crystal; case; theory; remark; height of the middle anion above the metals' mean at s = 4.7 Å [Å]
an α-In2Se3-type monolayer of AlInS2Se (S-Al-Se-In-S from the bottom); the polar form is the one with its fourfold metal below, uniform polarization reversal at fixed lattice, starting with the fourfold metal below and sixfold above, s is the path length over all atoms; r2SCAN+rVV10; not checked against measurements; -0.47